Computed values

Task: estimate the an optimally tuned hybrid (PBE-based, with a spin-orbit correction) result for Cs2ThBr6 (space group Fm-3m).
Answer: calculated Eg,dir − Eg,fund (OT hybrid functional) 0.00 eV

Q: What does an optimally tuned hybrid (PBE-based, with a spin-orbit correction) give for BaPbSiO3(SeO3) (space group P1, #1)?
A: The calculated Eg,dir − Eg,fund (OT hybrid functional) is 0.29 eV.